## TiMoN2 (space group P-6m2), +1% uniaxial strain along [0001]
DFT (PBE) results
length of lattice vector a: 2.874 angstrom
unit cell dimension c: 11.16 angstrom
D_calc: 7.145 g/cc
average nearest-neighbor distance: 2.159 angstrom
shortest N–neighbor distance in the first coordination shell: 2.135 angstrom
distance from N to its farthest first-shell neighbor: 2.200 angstrom

## Ag2NiSn (space group P4/nmm, No. 129), ε_biax = +3% in the (110) plane
DFT (PBEsol) results
DOS near E_F (about ±0.2 eV): 0.505 states/eV per atom
average in-plane stress (σ_xx + σ_yy)/2 (tensile > 0): 3.820 GPa

## Bi4IO4P (space group C2/m, No. 12)
DFT (PBEsol) results
remark: doubtful: the gap is so narrow that the bands may be inverted
hole effective mass (harmonic mean over directions): 0.381 mₑ

## Au3Ba2O8Sb3 (space group R32, No. 155), at 7.5 GPa
DFT (PBE) results
DOS near E_F (about ±0.4 eV): 0.354 states/eV per atom

## wurtzite AsIn
DFT-LDA results
frequency of the lowest Γ-point optical mode (negative values denote imaginary frequencies): 38.49 cm⁻¹

## Li6ZnS4 (space group P63mc)
PET-OMAD-S (machine-learned potential) results
V/N: 15.8 Å3/atom

## AlGa2In2Sb5 (space group R3m, No. 160), +1.5% biaxial strain parallel to (0001), zero out-of-plane strain
HSE03 results
computed band gap E_g: 0.00 eV

## NbO5Ta (space group Pm, No. 6), ε_biax = +0.75% in the (001) plane
DFT (PBEsol) results
remark: doubtful
CBM effective mass: 0.44 mₑ

## Mg3O4Zn (space group P4/mmm, No. 123)
r2SCAN meta-GGA results
frequency of the lowest Γ-point optical mode (negative values denote imaginary frequencies): 151.1 cm⁻¹
direction-averaged optical dielectric constant: 3.400

## AsNb2P (space group Imm2, No. 44), ε_biax = +0.5% in the (001) plane
DFT (PBE) results
distance from As to its farthest first-shell neighbor: 2.632 angstrom
strain perpendicular to the (001) plane: -0.469 %

## O4SiSn (space group P321, No. 150)
r2SCAN meta-GGA results
computed band gap E_g: 2.93 eV

## GdOs2Si2 (space group I4/mmm)
DFT (PBEsol) results
V/N: 16.6 Å3/atom

## Sb2Te3, two-dimensional crystal, isotropic in-plane strain of -1%
HSE06@PBE results
computed band gap E_g: 1.08 eV

## AlGaInO6Sc (space group Cm, No. 8), ε_biax = +2.4% in the (001) plane
BLYP results
hole effective mass (harmonic mean over directions): 2.857 mₑ
energy relative to the unstrained structure: 11.99 meV/atom
average in-plane stress (σ_xx + σ_yy)/2 (tensile > 0): 6.101 GPa

## GaInP2 (space group P3m1, No. 156), ε_biax = -2.4% in the (0001) plane
PET-MAD-S 1.6 (machine-learned potential) results
V/N: 22.1 Å3/atom

## O2PbSn (space group P4mm, No. 99), ε_biax = -3% in the (001) plane
HSE06 hybrid DFT results
computed minimum vertical band gap: 2.442 eV

## Pb4SeTe3 (space group Pm-3m, No. 221)
GFN1-xTB (tight binding) results
V/N: 29.2 Å3/atom

## Ge3Pt4 (space group C2/m, No. 12)
DFT (PBEsol) results
DOS near E_F (about ±0.2 eV): 0.390 states/eV per atom

## PbSTe, two-dimensional crystal
RPBE results
remark: doubtful
work function: 5.30 eV

## AlInN5Sc3 (space group R3m, No. 160)
DFT (PBEsol) results
computed band gap E_g: 0.55 eV

## Co2FeNi2Ru (space group Pm, No. 6)
DFT (PBEsol) results
total magnetic moment per atom: 1.12 μB/atom

## CoCu (space group P63/mmc), +1.5% biaxial strain in the (0001) plane
DFT (PBEsol) results
V/N: 11.2 Å3/atom

## La2TiFeO6 (space group P4/mmm)
DFT (PBEsol) results
remark: doubtful
maximum spin magnetic moment on a single atom: 1.364 μB

## Mg3Se5Zn2 (space group Immm, No. 71)
DFT (PBEsol) results
θ_D from the mean sound velocity: 334.5 K